First-principles data

| Crystal | Space group | Functional | Result |
|---|---|---|---|
| C10H10F4N3NbO | Cc | HSE | calculated smallest direct gap 3.82 eV; calculated band gap in the presence of spin-orbit coupling 3.57 eV |
| tetragonal Ba$_2$CrZrO$_6$ | I4/mmm | r2SCAN+U | ratio of bulk to shear moduli (K/G) 1.59; longitudinal speed of sound 7.00 km/s; v$_t$ 4.10 km/s; mean sound speed 4.54 km/s; Debye temperature θ$_D$ 570 K; minimum lattice thermal conductivity 1.5 W/(m K) |
| tetragonal AgMgSe$_2$ | P4/mmm | r²SCAN | ε$_2$^inter(3 eV) 0.23; ε$_2$^inter(5 eV) 8.3 |
| olivine-type magnesium thioaluminate | - | r2SCAN shifted to the HSE06 gap | absorption threshold for vertical transitions at α = 1 μm⁻¹ 4.60 eV; calculated E$_{onset}$ − E$_g$ 0.54 eV; absorption threshold for vertical transitions at α = 10 μm⁻¹ 5.17 eV; absorption coefficient at 589 nm from direct transitions 0.00 per μm; ideal solar cell efficiency η (thickness L = 0.5 μm, direct absorption) 0.0 % |
| monoclinic C$_8$H$_4$Cu$_2$IN$_5$ | C2/c | r2SCAN+SOC | r2SCAN E$_g$ w/ SOC 1.51 eV |
| hexagonal V$_2$Rh$_3$Pt$_3$ | P$\bar{6}$m2 | r²SCAN | magnitude of the Rh spin magnetic moment with spin-orbit coupling 0.21 μ_B; net spin magnetisation including spin-orbit coupling 0.22 μB per formula unit |
| monoclinic CaCoTeO$_6$ | C2 | r2SCAN+U | electron effective mass 21.00 m₀ |
| trigonal Sr$_3$Fe$_2$TiO$_9$ | P$\bar{3}$m1 | r2SCAN+U | average atomic basin volume of strontium from Bader analysis 15.2 Å³; average atomic basin volume of iron from Bader analysis 6.7 Å³; average atomic basin volume of titanium from Bader analysis 6.6 Å³; average atomic basin volume of oxygen from Bader analysis 12.0 Å³ |
| Ti4Ni2Pt3 | C2/m | r²SCAN | mean atoms-in-molecules (AIM) charge on Ti 1.40 e; mean atoms-in-molecules (AIM) charge on Ni -0.52 e; mean atoms-in-molecules (AIM) charge on Pt -1.52 e |
| RbTlIrCl6 | P312 | r2SCAN+rVV10 | magnitude of the Tl spin magnetic moment with spin-orbit coupling 0.12 μ_B; magnitude of the Ir spin magnetic moment with spin-orbit coupling 0.17 μ_B |
| monoclinic Au$_2$O$_2$(SO$_4$) | Pc | r²SCAN | ratio of bulk to shear moduli (K/G) 1.80; longitudinal speed of sound 3.36 km/s; v$_t$ 1.90 km/s; mean sound speed 2.11 km/s; Debye temperature θ$_D$ 264 K; minimum lattice thermal conductivity 0.70 W/(m K) |
| tetragonal BaSnAs$_2$ | I4/mcm | HSE | calculated smallest direct gap 1.26 eV; calculated band gap in the presence of spin-orbit coupling 0.13 eV; calculated SOC-corrected minimum direct gap 1.24 eV |
| trigonal Ac$_3$ScP$_2$N$_6$ | P$\bar{3}$m1 | r²SCAN | ratio of bulk to shear moduli (K/G) 1.73; longitudinal speed of sound 5.51 km/s; v$_t$ 3.15 km/s; mean sound speed 3.50 km/s; Debye temperature θ$_D$ 415 K; minimum lattice thermal conductivity 1.0 W/(m K) |
| Mg5Pt6Au | Immm | r²SCAN | bare Drude plasma energy 5.92 eV; smallest principal Drude plasma energy ħω_p 5.54 eV; ħω of the lowest plasmon 16.42 eV; plasmonic figure of merit −ε′/ε″ at 633 nm 0.33; α$_s$ (opaque sample) 33 %; visible light transmission (VLT) through a 10 nm film 26 % |
| ε-Ti2N | P42/mnm | r²SCAN | DOS at the Fermi level 0.45 per eV per atom |
| rhombohedral YRh$_3$ | R$\bar{3}$m | r²SCAN | free-carrier plasma frequency 3.91 eV; Fermi-surface rms average of v$_F$ 3.32 ×10⁵ m/s; figure of merit ρ$_{0λ}$ 11.6 ×10⁻¹⁶ Ω m²; minimum plasma frequency 3.33 eV; maximum Drude plasma frequency 4.16 eV; product of resistivity and electron mean free path along the most favourable axis 10.8 ×10⁻¹⁶ Ω m² |
| C3H4EuN4O3 | P21/c | r2SCAN+rVV10 | in-plane effective electron mass m*$_e$,∥ 0.89 m₀; m$_e$* (DOS) 0.52 m₀; CB effective density of states at 300 K 9.3e+18 cm^-3; energy separation to the next conduction band of the same spin 0.50 eV; energy separation to the opposite-spin conduction band minimum 0.09 eV; hole density-of-states effective mass 23 m₀ |
| HgGaPaO5 | C2/c | r2SCAN+SOC | r2SCAN E$_g$ w/ SOC 2.54 eV |
| tetragonal copper manganese arsenide | P4/nmm | r²SCAN | zz component of the Mn electric-field-gradient tensor in its principal axis system -1.10 ×10²¹ V/m²; η of the EFG at Mn 0.00; absolute value of the nuclear quadrupole coupling constant of manganese 8.79 MHz; highest ν$_{NQR}$(Mn) 2.64 MHz; zz component of the Cu electric-field-gradient tensor in its principal axis system -0.59 ×10²¹ V/m²; η of the EFG at Cu 0.00 |
| hexagonal Nb$_4$GeC$_3$ | P6$_3$/mmc | r²SCAN | bare Drude plasma energy 4.18 eV; smallest principal Drude plasma energy ħω_p 3.75 eV; ħω of the lowest plasmon 22.53 eV; plasmonic figure of merit −ε′/ε″ at 633 nm 0.09; α$_s$ (opaque sample) 39 %; visible light transmission (VLT) through a 10 nm film 18 % |
| trigonal YbBPO$_5$ | P3$_2$21 | r2SCAN shifted to the HSE06 gap+SOC | ordinary refractive index at 589 nm 1.73; refractive index along the c axis at 589 nm 1.74 |
| monoclinic ordered Bi$_2$TeO$_8$ICl | Cc | r2SCAN shifted to the HSE06 gap | long-wavelength refractive index 2.11; high-frequency dielectric constant 4.43; RI at 589 nm 2.17; birefringence Δn at long wavelengths 0.060; birefringence at 589 nm 0.069; Abbe number 23 |
| monoclinic YZnAl | C2/m | r²SCAN | mean atoms-in-molecules (AIM) charge on Y 1.54 e; mean atoms-in-molecules (AIM) charge on Zn -1.23 e; mean atoms-in-molecules (AIM) charge on Al -0.31 e |
| hexagonal Mg$_3$Au | P6$_3$/mmc | r²SCAN | single-crystal elastic constant C11 110 GPa; single-crystal elastic constant C12 59.0 GPa; single-crystal elastic constant C13 25.8 GPa; single-crystal elastic constant C33 139 GPa; single-crystal elastic constant C44 32.0 GPa |